DFT results

[DFT-HSE06] orthorhombic antiperovskite Ca3AsN, H_i defect: (+/−) level relative to the valence band maximum = 1.35 eV, (+/−) level's depth below the conduction band minimum = 0.35 eV
[r2SCAN+rVV10] MnPS3 [C2/m], neutral Mn vacancy, Mn-rich: formation energy = 3.41 eV